Simulation summary

formula, symmetry, system, theory, remark, result
low-temperature monoclinic BiPO4, -, -, r2SCAN, -, high-frequency relative permittivity 4.18; ionic permittivity 43.0; index of refraction 2.04; birefringence δ 0.060; below-bandgap Fresnel reflectance 0.118; αel 9.12 Å³ per formula unit
CdS, R3m, holes, r²SCAN + spin-orbit coupling, -, Seebeck coefficient α for a doping density of 1e+18/cm³ at room temperature 586 μV K⁻¹; Seebeck coefficient α for a doping density of 1e+19/cm³ at room temperature 390 μV K⁻¹; Seebeck coefficient α for a doping density of 1e+20/cm³ at room temperature 205 μV K⁻¹; Seebeck coefficient α for a doping density of 1e+21/cm³ at room temperature 64 μV K⁻¹
Sr2LiGe3, "Fmmm, #69", -, HSE06 + spin-orbit coupling, -, intrinsic Seebeck coefficient at room temperature with DOS scattering 2 μV K⁻¹; intrinsic Seebeck coefficient at 600 K with DOS scattering 14 μV K⁻¹; intrinsic Seebeck coefficient at 900 K with DOS scattering 24 μV K⁻¹
Cu2InAlTe4, I-4, -, r²SCAN+rVV10, -, root-mean-square displacement of Cu along one axis at 0 K 0.052 Å; root-mean-square displacement of In along one axis at 0 K 0.042 Å; root-mean-square displacement of Al along one axis at 0 K 0.054 Å; root-mean-square displacement of Te along one axis at 0 K 0.039 Å
Cu2MgF8, P21/c, -, r2SCAN, without LO-TO splitting, highest phonon wavenumber at q = 0 (without LO–TO splitting) 716 cm^-1
TiGaLaO5, "C2/c, #15", holes in the valence band, r²SCAN + spin-orbit coupling, -, Seebeck coefficient α for a doping density of 1e+18/cm³ at room temperature 694 μV K⁻¹; Seebeck coefficient α for a doping density of 1e+19/cm³ at room temperature 496 μV K⁻¹; Seebeck coefficient α for a doping density of 1e+20/cm³ at room temperature 302 μV K⁻¹; Seebeck coefficient α for a doping density of 1e+21/cm³ at room temperature 132 μV K⁻¹
SnSrS3, "Pnma, #62", -, HSE06 + spin-orbit coupling, -, undoped conductivity σ divided by scattering time τ at 900 K 0.00066 ×10¹⁸ per Ω m s
SnCdCu2Se3S, "Cm, #8", -, r2SCAN, -, total DOS at the Fermi energy calculated with SOC 0.011 per eV per atom
AuTe2Cl, "Cmcm, #63", -, r²SCAN + spin-orbit coupling, "The undoped crystal's own electrons and holes change the coefficient by 10 μV/K or more up to 10²⁰ per cm³ at 300 K, up to 10²⁰ at 600 K and up to 10²⁰ at 900 K, and the second set's often at heavier doping and lower temperature too. Those values, of which some even have their sign reversed, hang on the overlap, and on giving electrons and holes the same relaxation time. r2SCAN can close a real gap. HSE06 gives these bands no gap", 300 K intrinsic carrier concentration 9.5e+19 cm^-3; 600 K intrinsic carrier concentration 1.2e+20 cm^-3; 900 K intrinsic carrier concentration 1.7e+20 cm^-3
Pd3Te2, "Cmcm, #63", -, r2SCAN, -, root mean square displacement (RMSD) of Pd along the crystallographic a axis at 298 K 0.128 Å; u_rms(Pd) along b at 298 K 0.106 Å; r.m.s. amplitude of thermal vibration of Pd along the c-axis at T = 298 K 0.103 Å; root mean square displacement (RMSD) of Te along the crystallographic a axis at 298 K 0.101 Å; u_rms(Te) along b at 298 K 0.101 Å; r.m.s. amplitude of thermal vibration of Te along the c-axis at T = 298 K 0.099 Å
ordered In0.875Al0.125As, "F-43m, #216", -, r²SCAN+rVV10, -, root-mean-square displacement of In along one axis at 0 K 0.042 Å; root-mean-square displacement of Al along one axis at 0 K 0.054 Å; root-mean-square displacement of As along one axis at 0 K 0.043 Å
MgZrIrIn, F-43m, -, r2SCAN, -, Mg-projected mean phonon frequency 259 cm^-1; Zr-projected mean phonon frequency 181 cm^-1; Ir-projected mean phonon frequency 103 cm^-1; In-projected mean phonon frequency 137 cm^-1